DFT results

When CrV3Se6 [#2] is calculated with DFT-r2SCAN, the mean force-constant self-term for Cr is 117 N/m, the mean force-constant self-term for V is 113 N/m and the mean force-constant self-term for Se is 119 N/m. We ran r2SCAN+rVV10 on ZrS2 (zirconium disulphide) [#166] and found that its mean force-constant self-term for Zr is 170 N/m and its mean force-constant self-term for S is 127 N/m. When zincblende cobalt mononitride is calculated with DFT-r2SCAN, the mean force-constant self-term for Co is 246 N/m and the mean force-constant self-term for N is 233 N/m. When LiO2 (lithium superoxide) [#61] is calculated with DFT-r2SCAN, the mean force-constant self-term for Li is 48 N/m and the mean force-constant self-term for O is 265 N/m. We ran DFT-r2SCAN on tetragonal Nb4N3 and found that its mean force-constant self-term for Nb is 209 N/m and its mean force-constant self-term for N is 231 N/m. We ran r2SCAN+U on NiPtF6 [#163] and found that its mean force-constant self-term for Ni is 214 N/m, its mean force-constant self-term for Pt is 820 N/m and its mean force-constant self-term for F is 170 N/m. We ran r2SCAN+rVV10 on Na8As2Se [#12] and found that its mean force-constant self-term for Na is 34 N/m, its mean force-constant self-term for As is 64 N/m and its mean force-constant self-term for Se is 54 N/m. We ran r2SCAN+rVV10 on CrZr3S8 [#166] and found that its mean force-constant self-term for Cr is 122 N/m, its mean force-constant self-term for Zr is 156 N/m and its mean force-constant self-term for S is 121 N/m.